Calculated properties

Within hybrid DFT (HSE06), an O atom (bonded to 1 Si at 1.58 Å and 1 Ga at 1.80 Å with an angle of 124°; 3.1 Å from the defect's centre; 1.4 Å into the amorphous SiO2 from the interface at the N face (000-1) of Al0.25Ga0.75N) at an N dangling bond (backed by two Ga and one Al) with O in place of the N (charge 0; 1.1 Å into the Al0.25Ga0.75N from the interface at the N face (000-1) of Al0.25Ga0.75N) in a stack of SiO₂/Al₀.₂₅Ga₀.₇₅N (polar faces) (remark: one small model of the interface) is found to have an O IAO charge (ground state) of -0.86 e.
gaseous COF2 (name: carbonyl fluoride) was studied in binary-encounter-Bethe (BEB) theory on G0W0 levels//ωB97X-D3(BJ) (remark: not checked against measurements), where its electron ionization (EI) cross-section peak energy equals 115 eV.
Substitutional carbon on the oxygen site next to substitutional tungsten on the hafnium site in m-hafnium oxide (charge +1, spin 1/2, on the O site with 4 Hf at a mean 2.20 Å, about C1 symmetry, nucleus: O with 1 W at 1.96 Å and 2 Hf at 2.15 to 2.16 Å, 2.62 Å from the atom with the most spin) was studied in r2SCAN on HSE06 geometries (remark: this charge is never the stable one; in a test radical the isotropic part was over 25% off the all-electron value), where its ¹⁷O isotropic hyperfine coupling constant equals -11.2 MHz and its ¹⁷O dipolar hyperfine coupling T (A∥ = a_iso + 2T) equals -5.33 MHz.
Oxygen at a substitutional site next to oxygen at a substitutional site in cubic C (carbon) (space group Fd3̄m) (charge state +1, total spin 1/2, point group approx. Cs) was studied in r2SCAN on HSE06 geometries, where its integrated spin density summed over all C sites equals 0.90 electrons and its integrated spin density summed over all O sites equals 0.10 electrons.
An O atom (neighbours Ga at 1.87 Å (which has 5 O), Zn at 1.89 Å (4 O), Zn at 1.91 Å (4 O)) in amorphous GaZnO_x (Ga/Zn = 2/1) (defect-free, melt-quenched sample 5, broadened by 1 eV, energy scale aligned to the experimental peak of ZnO) was studied in LAK with a full core hole on r2SCAN geometries (remark: such values missed their lab check; a learned potential made the glass), where its O K-edge XANES peak energy (peak 5 of 5) equals 546.9 eV.
gaseous Ge(OH)3 (name: trihydroxogermanium) was studied in binary-encounter-Bethe (BEB) theory on G0W0 levels//ωB97X-D3(BJ) (remark: this method missed its lab check), where its maximum total electron-impact ionization cross section equals 9.20 Å².
Within HISS, substitutional rhenium on the cadmium site in CdTe (cadmium telluride) (net magnetization 1 μB (q = +2), 0 μB (q = +1)) (remark: such values missed their lab check) is found to have a vertical emission energy for radiative electron capture at charge state +2 of 1.31 eV, a vertical defect-to-conduction-band transition energy, initial charge +1 of 1.73 eV, a vertical emission energy for radiative capture of a hole by the defect in charge state +1 of 0.12 eV and a vertical absorption energy for exciting a valence band electron to the defect at charge +2 of 0.54 eV.
Within PBEsol on HSE06 geometries, an O vacancy (charge +2; 1.9 Å into the amorphous SiO2 from the interface; nearest its centre are O at 2.3 Å, O at 2.6 Å and Si at 2.6 Å) in a stack of amorphous SiO₂ with a monoclinic HfO₂(001) overlayer (remark: atoms' shifts narrowly missed their lab check; one small model of the interface; includes a wider rearrangement of the stack) is found to have a defect-induced O 1s BE shift in the initial-state approximation (one atom, 2.8 Å from the defect center) of 1.02 eV, a defect-induced O 1s BE shift in the initial-state approximation (one atom, 3.0 Å from the defect center) of 0.64 eV, a defect-induced O 1s BE shift in the initial-state approximation (one atom, 3.2 Å from the defect center) of 0.67 eV, a defect-induced Hf 4f BE shift in the initial-state approximation (one atom, 3.6 Å from the defect center) of 0.70 eV, a defect-induced O 1s BE shift in the initial-state approximation (one atom, 3.7 Å from the defect center) of 0.53 eV and a defect-induced Si 2p BE shift in the initial-state approximation (one atom, 3.8 Å from the defect center) of 0.42 eV.
the vapor-phase conversion of ZrF₄ and SiH₂Cl₂ into ZrHF₃ and SiHCl₂F by exchange of ligands was studied in transition-state theory with Eckart tunneling on PW6B95-D3(BJ)//ωB97X-D3(BJ) (remark: not checked against measurements), where its log₁₀[k∞(100 °C)/(cm³ molec⁻¹ s⁻¹)] equals -23.9, its log₁₀[k∞(200 °C)/(cm³ molec⁻¹ s⁻¹)] equals -21.9, its log₁₀[k∞(300 °C)/(cm³ molec⁻¹ s⁻¹)] equals -20.7 and its log₁₀[k∞(400 °C)/(cm³ molec⁻¹ s⁻¹)] equals -19.8.
Within PBE0-D3(BJ) on r2SCAN+rVV10 geometries, one NO molecule in a-SiO₂ with OH:Si = 1:6 (Si₃₆O₇₅H₆ cell) (remark: not checked against measurements; the glass is a bond-switching model; the search can miss sites where the gas takes an electron or reacts) is found to have an incorporation energy at the lowest-energy site (relative to the isolated gas species, negative if bound, median of 5 supercells) of -0.29 eV.
Al(CH₃CH(CH₂)CH₃)3Cl* → Al(CH₃CH(CH₂)CH₃)3* + Cl* on the Al-terminated D0₂₃ ZrAl₃(110) surface was studied in rev-vdW-DF2 (remark: a reactant or product has no intact minimum), where its stretched Al-Cl bond length in the TS geometry (bond breaking) equals 3.46 Å, its ν‡ (magnitude of the imaginary frequency, fixed slab) equals 33 cm-1, its q_Bader(ads) at the TS equals -0.97 e and its ZPVE correction to the forward barrier height equals 0.00 eV.
Mn migration by the interstitial mechanism in V2AlC (space group P63/mmc) was studied in optB86b-vdW on r2SCAN geometries, where its m_Mn at the TS equals 1.92 μ_B.
As on O's site in Zn2SnO4 (space group P4122) (on the 8d site with 3 Zn + 1 Sn neighbours at a mean 2.04 Å) was studied in DFT (r2SCAN), where its Q_Bader(As), q = +5 equals 1.77 e, its Q_Bader(As), q = +3 equals 0.79 e, its Q_Bader(As), q = +2 equals 0.25 e, its Q_Bader(As), q = 0 equals -0.56 e and its Q_Bader(As), q = -1 equals -0.84 e.
SiF3CH3 adsorbed on Pt(111) was studied in detailed balance with unit sticking on optB88-vdW//rev-vdW-DF2 (remark: the same calculation in rev-vdW-DF2 missed its lab check on binding energies), where its log10 of the desorption rate constant in s⁻¹ at 200 °C equals 11.6, its log10 of the desorption rate constant in s⁻¹ at 300 °C equals 12.2 and its log10 of the desorption rate constant in s⁻¹ at 400 °C equals 12.5.
Substitutional gallium on the silicon site next to fluorine in an interstitial position in 4H-silicon carbide (4H polytype, charge -1, spin 1/2, on the hexagonal site of Si, about C1 symmetry, nucleus: C with 3 Si at 1.85 to 1.87 Å and 1 Ga at 1.93 Å, 3.45 Å from the atom with the most spin) was studied in PBEsol on HSE06 geometries (remark: this charge is never the stable one), where its isotropic ¹³C hyperfine coupling constant equals 8.44 MHz, its ¹³C anisotropic hyperfine parameter b (A∥ = a + 2b) equals 5.59 MHz and its atomic spin population (Voronoi partitioning) equals 0.052 electrons.
the gas-phase protolysis Hf(N(CH3)2)4 + (CH3)2NNH2 → Hf(CH3N(CH3)NH)(N(CH3)2)3 + HN(CH3)2 was studied in ωB97M-V//ωB97X-D3(BJ), where its Eckart tunnelling factor κ at 100 °C for the highest TS equals 1, its Eckart tunnelling factor κ at 200 °C for the highest TS equals 1, its Eckart tunnelling factor κ at 300 °C for the highest TS equals 1 and its Eckart tunnelling factor κ at 400 °C for the highest TS equals 1.
the reaction 116/5 Ti5Si3(s) + Ti(CH3CH(CH3)O)4(g) → 87/5 Ti5Si4(s) + 14 TiH2(s) + 12 TiC(s) + 4 TiO(s) was studied in optB88-vdW//rev-vdW-DF2 (remark: this method missed its lab check, putting depositions too far uphill), where its ΔE_elec of reaction equals -32.21 eV, its Gibbs free energy of reaction at 200 °C and 1 bar partial pressure of each gas equals -30.71 eV, its Gibbs free energy of reaction at 300 °C and 1 bar partial pressure of each gas equals -29.92 eV and its Gibbs free energy of reaction at 400 °C and 1 bar partial pressure of each gas equals -29.10 eV.
Within RPBE on r2SCAN geometries, hafnium diffusing by the vacancy mechanism in tetragonal IrO₂ (iridium oxide) (space group P4₂/mnm) (on the Ir sublattice, in a pair with one Ir vacancy) (remark: the same calculation in r2SCAN missed its lab check; a structure wasn't relaxed in its final electronic state) is found to have an activation energy of diffusion at a fixed vacancy concentration of 4.06 eV.
A C atom (bonded to 2 F and C, and to Ge of the surface; C-F 1.37 Å, C-C 1.50 Å, C-surface Ge 2.05 Å) of intact adsorbed hexafluorobutadiene on bare Ge(100) in the p(2×2) buckled-dimer reconstruction (θ = 0.78 nm⁻²) was studied in r2SCAN ΔSCF on r2SCAN+rVV10 geometries (remark: its lab check passed, but had no case like this), where its C 1s BE (vs. E_vac of the adsorbate-free surface, one-point calibration to experiment) equals 293.08 eV.
Substitutional iron on the tin site in rutile tin dioxide (space group P4₂/mnm) (charge state -1, 5 unpaired electrons, free-carrier scattering neglected, defect concentration 1 × 10²⁰ cm⁻³) was studied in PBEsol (partly with r2SCAN force constants) + T-matrix and Boltzmann transport (remark: the same calculation in r2SCAN missed its lab check on dopants that give free carriers; leaves out scattering by the defect's spin or reorientation), where its average mass-only phonon-defect scattering rate at 1.5 THz equals 0.25 ns⁻¹, its average mass-only phonon-defect scattering rate at 2 THz equals 0.89 ns⁻¹, its average mass-only phonon-defect scattering rate at 3 THz equals 6.9 ns⁻¹, its average mass-only phonon-defect scattering rate at 4 THz equals 27 ns⁻¹, its average mass-only phonon-defect scattering rate at 6 THz equals 30 ns⁻¹ and its average mass-only phonon-defect scattering rate at 8 THz equals 55 ns⁻¹.
the reaction CH3CH2OH* → CH3CH2O* + H* on Ru(0001) precovered with 2.5 acac per nm² (1.59 nm² cell, acac: acetylacetonate) was studied in harmonic transition-state theory on r2SCAN+rVV10//rev-vdW-DF2 (remark: the same calculation in rev-vdW-DF2 missed its lab check on clean surfaces' barriers; an adsorbed state may be short-lived; the barrier may be too high, as the path starts above the reactants' lowest state), where its log10 of the reverse rate coefficient in s⁻¹ per surface site at 300 °C, for unit coverages of the reacting species equals 3.1.
Within DD-r2SCAN, Br on O's site in beta-Ga2O3 (space group C2/m) (on the O site with 3 Ga neighbours at a mean 1.91 Å, net spin 1 μB at charge +2 and 0 μB at charge +1) (remark: one charge is never the lowest (negative U); from an extrapolated curve; such barriers missed their lab check, and real ones can be far lower) is found to have a Marcus activation energy for electron capture by the defect in charge state +2 of 1.98 eV.
Within r2SCAN ΔSCF, an O atom (neighbours Zn at 1.89 Å (which has 4 O), Zn at 1.89 Å (4 O), Zn at 1.94 Å (4 O); 2.55 Å from the defect) at interstitial H (charge -1; as H on metal; nearest metals Zn at 1.6 Å, Zn at 1.7 Å, Zn at 2.4 Å, Zn at 2.4 Å and Zn at 3.0 Å) in amorphous GaZnO_x (Ga/Zn = 1/5) (remark: not checked against measurements; a learned potential made the glass; usually not the lowest form at this charge; without the cell's charged background, about 0.2 eV higher per unit of positive charge) is found to have a ΔEB(O 1s) with respect to the pristine-film O average of -1.03 eV.
Within PBEsol on rescaled r2SCAN geometries, an extra Br atom in amorphous Ru50Ta50 (in one cell, at the most stable site, with nearby atoms Ru 2.56, Ta 2.60, Ta 2.66, Ta 2.69, Ru 2.80, Ru 2.84, Ta 2.84, Ta 3.06 Å away, without zero-point energy) (remark: not checked against measurements; a most stable site has a host atom moved to another place, and a lower one may have been missed; a learned potential made the glass) is found to have a solution energy per atom at the most stable site relative to Br₂ gas of 1.53 eV.